First-principles data

ordered CsBr0.4Cl0.6 in C2/m / r²SCAN+rVV10 shifted to the HSE06 gap / refractive index for 589 nm light polarised parallel to the b-axis 1.61 / RI at 589 nm (52° from the c axis) 1.62 / n (λ = 589 nm, E at 15° to a) 1.63
Ca3B2N4 in Pnnm / r²SCAN shifted to the HSE06 gap / refractive index for 589 nm light polarised parallel to the a-axis 2.04 / refractive index for 589 nm light polarised parallel to the b-axis 2.05 / refractive index for 589 nm light polarised parallel to the c-axis 2.01
SrAu2S4 in I41/a / r²SCAN shifted to the HSE06 gap / ordinary index n_o at 589 nm (E ⊥ c) 3.31 / refractive index for 589 nm light polarised parallel to the c-axis 4.25
Tl3ZnBr5 in I4/mcm / r²SCAN+rVV10 shifted to the HSE06 gap / ordinary index n_o at 589 nm (E ⊥ c) 2.30 / refractive index for 589 nm light polarised parallel to the c-axis 2.25
Tl4InBr7 in C2/m / r²SCAN+rVV10 shifted to the HSE06 gap / refractive index for 589 nm light polarised parallel to the b-axis 2.19 / RI at 589 nm (52° from the c axis) 2.24 / n (λ = 589 nm, E at 23° to a) 2.27
Sm6NiBr10 in P-1 / r²SCAN+rVV10 shifted to the HSE06 gap / index of refraction at 589 nm approximately perpendicular to the bc-plane 1.81 / index of refraction at 43° to the b-axis for a wavelength of 589 nm 2.02 / RI at 589 nm (23° from the c axis) 2.12
Cs2SnF4 in Cmcm / r²SCAN shifted to the HSE06 gap / refractive index for 589 nm light polarised parallel to the a-axis 1.60 / refractive index for 589 nm light polarised parallel to the b-axis 1.59 / refractive index for 589 nm light polarised parallel to the c-axis 2.11
Ca2NiWO6 in C2/m / r²SCAN+U shifted to the HSE06 gap / refractive index for 589 nm light polarised parallel to the b-axis 2.19 / RI at 589 nm (25° from the c axis) 2.21 / n (λ = 589 nm, E at 61° to a) 2.22